Computed values

We ran r2SCAN on Sc3PS2 (Immm) and found that its electrical resistivity at 300 K is 18.8 uOhm cm. We ran r²SCAN+rVV10 on BaZr(AsO4)2 (C2/m) and found that its volume is 15.6 Å3/atom. We ran r²SCAN+rVV10 on ordered ZnTe0.25Se0.75 (#160) and found that its maximum directional lattice thermal conductivity at 300 K from the Boltzmann transport equation with r2SCAN is 13.11 W m⁻¹ K⁻¹. We ran r2SCAN on the (1 0 0) surface plane of Zn3Mo (#221) and found that its E_vac − E_F is 4.49 eV.